Computed values

optB88-vdW run on In2GaAlO6 (P-6m2, #187), uniaxial strain ∥ [0001]: +2.4%, transverse dimensions constant finished: hole effective mass (harmonic mean over directions) = 1.984 m₀
PW91 run on alpha-quartz silicon(IV) oxide (remark: doubtful) finished: hole effective mass (harmonic mean over directions) = 3.362 m₀
r2SCAN run on zinc monoxide (F-43m, #216), under biaxial strain of -1.5% in the (111) plane finished: hole effective mass (harmonic mean over directions) = 0.547 m₀, E_strain = 4.516 meV atom⁻¹, average in-plane normal stress (+ tensile, − compressive) = -3.832 GPa [expt.: unstrained ZnO (wurtzite, P63mc): hole mass 0.59 m_e (single value)]
mBJ run on AgHgSbS3 (Cc) finished: hole effective mass (harmonic mean over directions) = 0.903 m₀
PBEsol run on GeSSe (Pc, #7) finished: hole effective mass (harmonic mean over directions) = 0.508 m₀, configurational energy (I212121 ordering taken as zero) = 0.487 meV atom⁻¹
PBEsol run on CuCoOSe (R3m) (remark: doubtful) finished: hole effective mass (harmonic mean over directions) = 3.436 m₀
revPBE+D3(BJ) run on In2AlN3 (Cmc21, #36), under biaxial strain of -2.4% in the (100) plane finished: hole effective mass (harmonic mean over directions) = 0.447 m₀, E_strain = 12.31 meV atom⁻¹, average in-plane normal stress (+ tensile, − compressive) = -5.910 GPa
PBE run on ilmenite NaSbO3 (R-3) (remark: doubtful) finished: hole effective mass (harmonic mean over directions) = 4.950 m₀